BaSrGa (I4mm) was studied in r2SCAN+rVV10, where its width of hyperbolic range equals 0.00 eV and its mean interband ε2 from 800 to 2500 nm equals 29. Ti8C3O3N (R-3m) was studied in r2SCAN meta-GGA, where its width of hyperbolic range equals 0.00 eV and its mean interband ε2 from 800 to 2500 nm equals 36. Within r2SCAN meta-GGA, TaNi6Cu5 (P2/m) is found to have a width of hyperbolic range of 0.00 eV and a mean interband ε2 from 800 to 2500 nm of 55. Within r2SCAN+rVV10, Ag4Sb3Se8 (R-3m) is found to have a width of hyperbolic range of 0.00 eV and a mean interband ε2 from 800 to 2500 nm of 5.0. CaPtInGa (C2/m) was studied in r2SCAN meta-GGA, where its width of hyperbolic range equals 0.00 eV and its mean interband ε2 from 800 to 2500 nm equals 26. Sc2Ni9Sn (P4/mmm) was studied in r2SCAN meta-GGA, where its width of hyperbolic range equals 0.00 eV and its mean interband ε2 from 800 to 2500 nm equals 46. Ca2FePdN (P4/mmm) was studied in r2SCAN meta-GGA, where its width of hyperbolic range equals 0.00 eV and its mean interband ε2 from 800 to 2500 nm equals 20. CaRh2SiP (I4mm) was studied in r2SCAN meta-GGA, where its width of hyperbolic range equals 0.00 eV and its mean interband ε2 from 800 to 2500 nm equals 27. Y5IrAu2 (Pbam) was studied in r2SCAN meta-GGA, where its width of hyperbolic range equals 0.00 eV and its mean interband ε2 from 800 to 2500 nm equals 36. Within r2SCAN meta-GGA, Ho2Zn17 (R-3m) is found to have a width of hyperbolic range of 0.00 eV and a mean interband ε2 from 800 to 2500 nm of 49. Within r2SCAN meta-GGA, Y2W2C3 (C2/m) is found to have a width of hyperbolic range of 0.00 eV and a mean interband ε2 from 800 to 2500 nm of 33. Within r2SCAN meta-GGA, Mg3Pt12Bi (P4/mmm) is found to have a width of hyperbolic range of 0.00 eV and a mean interband ε2 from 800 to 2500 nm of 40. Within r2SCAN meta-GGA, MgAg6Ga (P-1) is found to have a width of hyperbolic range of 0.00 eV and a mean interband ε2 from 800 to 2500 nm of 52. ordered HfGa0.75Al0.25 (Pmm2) was studied in r2SCAN meta-GGA, where its width of hyperbolic range equals 0.00 eV and its mean interband ε2 from 800 to 2500 nm equals 24. Zr2Sb (P-62m) was studied in r2SCAN meta-GGA, where its width of hyperbolic range equals 0.00 eV and its mean interband ε2 from 800 to 2500 nm equals 37. Mg2Rh5GeP2 (P4/mbm) was studied in r2SCAN meta-GGA, where its width of hyperbolic range equals 0.00 eV and its mean interband ε2 from 800 to 2500 nm equals 31. Within r2SCAN meta-GGA, Sr8Pd3Pt2 (Cmmm) is found to have a width of hyperbolic range of 0.00 eV and a mean interband ε2 from 800 to 2500 nm of 31. Within r2SCAN meta-GGA, Ta5Mo4Pd (P4/mmm) is found to have a width of hyperbolic range of 0.00 eV and a mean interband ε2 from 800 to 2500 nm of 55. Within r2SCAN meta-GGA, CaMg2Cu4 (I4/mmm) is found to have a width of hyperbolic range of 0.00 eV and a mean interband ε2 from 800 to 2500 nm of 44. Mg2SnN (P63/mmc) was studied in r2SCAN meta-GGA, where its width of hyperbolic range equals 1.38 eV and its mean interband ε2 from 800 to 2500 nm equals 7.3. LaAuCd (P-62m) was studied in r2SCAN meta-GGA, where its width of hyperbolic range equals 0.00 eV and its mean interband ε2 from 800 to 2500 nm equals 33. Within r2SCAN meta-GGA, AuSn (Fddd) is found to have a width of hyperbolic range of 0.00 eV and a mean interband ε2 from 800 to 2500 nm of 45. LaRh2In (P63/mmc) was studied in r2SCAN meta-GGA, where its width of hyperbolic range equals 0.00 eV and its mean interband ε2 from 800 to 2500 nm equals 39. Within r2SCAN meta-GGA, ThCu4Al8 (I4/mmm) is found to have a width of hyperbolic range of 0.00 eV and a mean interband ε2 from 800 to 2500 nm of 70. Within r2SCAN+rVV10, La4AsPSe2 (P2/m) is found to have a width of hyperbolic range of 0.00 eV and a mean interband ε2 from 800 to 2500 nm of 1.7. Pd2RhGe (Fmmm) was studied in r2SCAN meta-GGA, where its width of hyperbolic range equals 0.00 eV and its mean interband ε2 from 800 to 2500 nm equals 40. Within r2SCAN meta-GGA, La2Ag3In4Ga (P-4m2) is found to have a width of hyperbolic range of 0.00 eV and a mean interband ε2 from 800 to 2500 nm of 30. Within r2SCAN meta-GGA, ScMgAu4 (C2/m) is found to have a width of hyperbolic range of 0.00 eV and a mean interband ε2 from 800 to 2500 nm of 20. Within r2SCAN meta-GGA, Zr5Si2Te2 (Cmce) is found to have a width of hyperbolic range of 0.00 eV and a mean interband ε2 from 800 to 2500 nm of 42. Ca3TiTa3N8 (R-3m) was studied in r2SCAN meta-GGA, where its width of hyperbolic range equals 0.00 eV and its mean interband ε2 from 800 to 2500 nm equals 2.3. InTi4N2S (P-6m2) was studied in r2SCAN meta-GGA, where its width of hyperbolic range equals 0.00 eV and its mean interband ε2 from 800 to 2500 nm equals 32. NbVNiRh (Pmmm) was studied in r2SCAN meta-GGA, where its width of hyperbolic range equals 0.00 eV and its mean interband ε2 from 800 to 2500 nm equals 55.